Calculated properties

[LC-ωPBE-D3(BJ)/SMD//B3LYP-D4] the aqueous reaction HCl + Al(OH)2(NHAlF2(H2O))(H2O) → Al(OH)2(NH2)(H2O) + AlF2Cl(H2O), undissociated molecules at 1 mol/L in pure water, no explicit solvent (remark: checked against only a few measurements): Gibbs energy of reaction at 25 °C = -57.3 kJ/mol
[LC-ωPBE-D3(BJ)/SMD//B3LYP-D4] aqueous-phase reaction between S(O)2(OH)(OOH) and SiH(OH)3 forming H2SO4 and Si(OH)4, in pure water, 1 M undissociated molecules, continuum solvation only (remark: checked against only a few measurements): Gibbs energy of reaction at 25 °C = -472.4 kJ/mol
[r²SCAN-D4/SMD//B3LYP-D4] aqueous-phase reaction between HCl and Al(OH)2(AsH2)(H2O) forming AsH3 and AlCl(OH)2(H2O), in pure water, 1 M undissociated molecules, continuum solvation only (remark: checked against only a few measurements): Gibbs energy of reaction at 25 °C = -123.0 kJ/mol
[ωB97M-V/C-PCM//B3LYP-D4] aqueous reaction H5FO9Si6 (SMILES F[Si]12O[SiH]3O[SiH]4O[SiH](O3)O[SiH](O[SiH](O4)O1)O2) + H3PO4 → H8FO13PSi6 (SMILES O=P(O)(O)O[Si]1(F)O[SiH]2O[SiH]3O[SiH](O)O[SiH](O3)O[SiH](O2)O1), in pure water, 1 M undissociated molecules, continuum solvation only (remark: checked against only a few measurements): Gibbs energy of reaction at 25 °C = 28.8 kJ/mol
[PBE0-D3(BJ)/SMD//B3LYP-D4] aqueous-phase reaction between HOCl and SiH(OH)2(SiH3) forming HCl and SiH(OH)2(OSiH3), in pure water, 1 M undissociated molecules, continuum solvation only (remark: checked against only a few measurements): Gibbs energy of reaction at 25 °C = -439.8 kJ/mol
[DLPNO-CCSD(T)/CBS//B3LYP-D4 plus ωB97M-V/SMD solvation] aqueous-phase reaction between SiH3(CH3) and HF forming SiH2F(CH3) and H2, in pure water, 1 M undissociated molecules, continuum solvation only (remark: checked against only a few measurements; the continuum hydrates HF too weakly): Gibbs energy of reaction at 25 °C = -100.7 kJ/mol
[PBE0-D3(BJ)/SMD//B3LYP-D4] aqueous reaction Si(OH)2(OSiH3)(CH2CH2CH2NH2) + H3PO4 → Si(OH)2(OP(O)(OH)2)(CH2CH2CH2NH2) + SiH3(OH), in pure water, 1 M undissociated molecules, continuum solvation only (remark: checked against only a few measurements): Gibbs energy of reaction at 25 °C = -45.8 kJ/mol
[ωB97M-V/C-PCM//B3LYP-D4] the aqueous reaction H2F2O2Si2 (SMILES F[Si]1(F)O[SiH2]O1) + H3PO4 → SiF2(OSiH2OH)(OP(O)(OH)2), undissociated molecules at 1 mol/L in pure water, no explicit solvent (remark: checked against only a few measurements): Gibbs energy of reaction at 25 °C = -93.4 kJ/mol
[PBE0-D3(BJ)/SMD//B3LYP-D4] the aqueous reaction H15FSi10 (SMILES F[SiH]1[SiH]2[SiH2][SiH]3[SiH2][SiH]([SiH2]2)[SiH2][SiH]1[SiH2]3) + NH2OH → H18FNOSi10 (SMILES NO[SiH](F)[SiH]1[SiH2][SiH]2[SiH2][SiH2][SiH2][SiH]([SiH2]2)[SiH2]1), undissociated molecules at 1 mol/L in pure water, no explicit solvent (remark: checked against only a few measurements): Gibbs energy of reaction at 25 °C = -32.8 kJ/mol
[ωB97M-V/C-PCM//B3LYP-D4] aqueous-phase reaction between H2O and Si(OH)3(CH2F) forming CH3F and Si(OH)4, in pure water, 1 M undissociated molecules, continuum solvation only (remark: checked against only a few measurements): Gibbs energy of reaction at 25 °C = -128.2 kJ/mol
[ωB97M-V/C-PCM//B3LYP-D4] the aqueous reaction HF + H12OSi6 (SMILES O[SiH]1[SiH2][SiH2][SiH2][SiH2][SiH2]1) → SiHF(OH)(SiH2SiH2SiH2SiH2SiH3), undissociated molecules at 1 mol/L in pure water, no explicit solvent (remark: checked against only a few measurements): Gibbs energy of reaction at 25 °C = -108.6 kJ/mol
[r²SCAN-D4/SMD//B3LYP-D4] solution-phase reaction H3PO4 + Al(OH)2(AsH2)(H2O) → P(O)(OH)2(OAl(OH)2(H2O)) + AsH3 (solvent: water), in pure water, 1 M undissociated molecules, continuum solvation only (remark: checked against only a few measurements): Gibbs energy of reaction at 25 °C = -124.7 kJ/mol
[ωB97M-V/SMD//B3LYP-D4] the aqueous reaction H2O + [SiF3(BH3)]⁻ → SiF3(OH) + [BH4]⁻, undissociated molecules at 1 mol/L in pure water, no explicit solvent (remark: checked against only a few measurements): Gibbs energy of reaction at 25 °C = -49.4 kJ/mol, electronic energy of reaction = -34.8 kJ/mol
[PBE0-D3(BJ)/SMD//B3LYP-D4] aqueous-phase reaction between SiH(CH3)3 and HF forming SiF(CH3)3 and H2, in pure water, 1 M undissociated molecules, continuum solvation only (remark: checked against only a few measurements; the continuum hydrates HF too weakly): Gibbs energy of reaction at 25 °C = -112.9 kJ/mol
[PBE0-D3(BJ)/SMD//B3LYP-D4] aqueous-phase reaction between SiF2(NH2)(NHSiH3) and H2O2 forming SiH3(NH2) and SiF2(NH2)(OOH), in pure water, 1 M undissociated molecules, continuum solvation only (remark: checked against only a few measurements): Gibbs energy of reaction at 25 °C = 1.0 kJ/mol
[r²SCAN-D4/SMD//B3LYP-D4] aqueous-phase reaction between HOCl and GeH(SiH3)3 forming HCl and Ge(OH)(SiH3)3, in pure water, 1 M undissociated molecules, continuum solvation only (remark: checked against only a few measurements): Gibbs energy of reaction at 25 °C = -255.4 kJ/mol
[LC-ωPBE-D3(BJ)/SMD//B3LYP-D4] formation of W(O)2(OH)(NH2) and W(O)2F(OH) from HF and W(O)2(OH)(NHW(O)2(OH)) in an aqueous medium, in pure water, 1 M undissociated molecules, continuum solvation only (remark: checked against only a few measurements; the continuum hydrates HF too weakly): Gibbs energy of reaction at 25 °C = -65.6 kJ/mol
[ωB97M-V/SMD//B3LYP-D4] solution-phase reaction CH3COOH + SiF(NHSiH3)3 → SiF(NHSiH3)2(OC(O)(CH3)) + SiH3(NH2) (solvent: water), in pure water, 1 M undissociated molecules, continuum solvation only (remark: checked against only a few measurements): Gibbs energy of reaction at 25 °C = -12.3 kJ/mol, electronic energy of reaction = -12.9 kJ/mol
[ωB97M-V/SMD//B3LYP-D4] the aqueous reaction SiH2F(SiH3) + H2O2 → H2O + SiHF(OH)(SiH3), undissociated molecules at 1 mol/L in pure water, no explicit solvent (remark: checked against only a few measurements): Gibbs energy of reaction at 25 °C = -438.5 kJ/mol, electronic energy of reaction = -456.8 kJ/mol
[r²SCAN-D4/SMD//B3LYP-D4] the aqueous reaction H2O2 + Sc(OH)2(OScCl2(H2O))(H2O) → ScCl2(OOH)(H2O) + Sc(OH)3(H2O), undissociated molecules at 1 mol/L in pure water, no explicit solvent (remark: checked against only a few measurements): Gibbs energy of reaction at 25 °C = 16.9 kJ/mol
[LC-ωPBE-D3(BJ)/SMD//B3LYP-D4] aqueous-phase reaction between CH3C(O)OOH and SiF3(SiH2SiH3) forming CH3COOH and SiF3(OSiH2SiH3), in pure water, 1 M undissociated molecules, continuum solvation only (remark: checked against only a few measurements): Gibbs energy of reaction at 25 °C = -519.2 kJ/mol
[ωB97M-V/SMD//B3LYP-D4] aqueous-phase reaction between Si(NH2)3(NHSiF3) and H2O forming Si(NH2)4 and SiF3(OH), in pure water, 1 M undissociated molecules, continuum solvation only (remark: checked against only a few measurements): Gibbs energy of reaction at 25 °C = -18.7 kJ/mol, electronic energy of reaction = -0.2 kJ/mol
[PBE0-D3(BJ)/SMD//B3LYP-D4] aqueous reaction NH2OH + H16OSi10 (SMILES O[Si]12[SiH2][SiH]3[SiH2][SiH]([SiH2][SiH]([SiH2]3)[SiH2]1)[SiH2]2) → H19NO2Si10 (SMILES NO[Si]1(O)[SiH2][SiH]2[SiH2][SiH]([SiH3])[SiH2][SiH]([SiH2]2)[SiH2]1), in pure water, 1 M undissociated molecules, continuum solvation only (remark: checked against only a few measurements): Gibbs energy of reaction at 25 °C = -26.0 kJ/mol
[LC-ωPBE-D3(BJ)/SMD//B3LYP-D4] aqueous-phase reaction between S(O)2(OH)(OOH) and GeH(OH)(SiH3)2 forming H2SO4 and GeH(OH)(SiH3)(OSiH3), in pure water, 1 M undissociated molecules, continuum solvation only (remark: checked against only a few measurements): Gibbs energy of reaction at 25 °C = -466.6 kJ/mol